Calculations on Pb<sub>2</sub>Cd<sub>3</sub>Se<sub>4</sub>O<sub>12</sub>I<sub>2</sub> (P2/c, monoclinic) with r2SCAN shifted to the HSE06 gap yield a refractive index at 589 nm (at 54° from c) of 2.02, a refractive index at 589 nm (at 26° from a) of 2.13 and a refractive index at 589 nm (along b) of 2.15. Calculations on ScCs<sub>5</sub>O<sub>4</sub> (Pmmn, orthorhombic) with r2SCAN+rVV10 shifted to the HSE06 gap yield a refractive index at 589 nm (along a) of 1.89, a refractive index at 589 nm (along b) of 1.86 and a refractive index at 589 nm (along c) of 1.86. With r2SCAN shifted to the HSE06 gap, we obtain for V<sub>2</sub>RbIO<sub>8</sub> (C2/m, monoclinic) a refractive index at 589 nm (at 41° from a) of 2.18, a refractive index at 589 nm (at 36° from c) of 2.30 and a refractive index at 589 nm (along b) of 2.39. With r2SCAN+rVV10 shifted to the HSE06 gap, we obtain for Rb2Y2TiSe6 (C2/m) a refractive index at 589 nm (perpendicular to the ab plane) of 2.56, a refractive index at 589 nm (along a) of 3.50 and a refractive index at 589 nm (along b) of 3.52. With r2SCAN+rVV10 shifted to the HSE06 gap, we obtain for C<sub>13</sub>H<sub>15</sub>FN<sub>2</sub>O<sub>3</sub> (P-1, triclinic) a refractive index at 589 nm (at 21° from b) of 1.59, a refractive index at 589 nm (at 31° from a) of 1.80 and a refractive index at 589 nm (at 39° from c) of 1.89. With r2SCAN shifted to the HSE06 gap, we obtain for MgCuBaF<sub>7</sub> (P2<sub>1</sub>/c, monoclinic) a refractive index at 589 nm (at 21° from a) of 1.62, a refractive index at 589 nm (along b) of 1.64 and a refractive index at 589 nm (at 24° from c) of 1.65. With r2SCAN shifted to the HSE06 gap, we obtain for IrRh<sub>2</sub>K<sub>3</sub>O<sub>6</sub> (C2/m, monoclinic) a refractive index at 589 nm (perpendicular to the ab plane) of 2.12, a refractive index at 589 nm (along a) of 2.59 and a refractive index at 589 nm (along b) of 2.59. Calculations on Ba2PtSnO6 (R-3m) with r2SCAN shifted to the HSE06 gap yield a refractive index at 589 nm (across c) of 2.21 and a refractive index at 589 nm (along c) of 2.36.